Computed values

Crystal	Case	Theory	Remark	Adsorption Gibbs free energy ΔG_ads(T, p) at T = 200 °C and p = 10 Pa, harmonic approximation [eV]	Adsorption Gibbs free energy ΔG_ads(T, p) at T = 300 °C and p = 10 Pa, harmonic approximation [eV]	Adsorption Gibbs free energy ΔG_ads(T, p) at T = 400 °C and p = 10 Pa, harmonic approximation [eV]
AlCl2F* on Al-terminated Ni2Al3(10-11)	-	r²SCAN+rVV10//rev-vdW-DF2	the same calculation in rev-vdW-DF2 missed its lab check on binding energies	-1.44	-1.19	-0.93
iPr-dad adsorbed on Al-terminated NiAl(100)	iPr-dad: 1,4-diisopropyl-1,4-diazabutadiene	r²SCAN+rVV10//rev-vdW-DF2	the same calculation in rev-vdW-DF2 missed its lab check on binding energies	-2.94	-2.62	-2.30
CH3CHCHC(CH3)O adsorbed on Al/Cu-terminated η2-CuAl(001) (axes b < c < a)	-	r²SCAN+rVV10//rev-vdW-DF2	the same calculation in rev-vdW-DF2 missed its lab check on binding energies	-1.52	-1.22	-0.92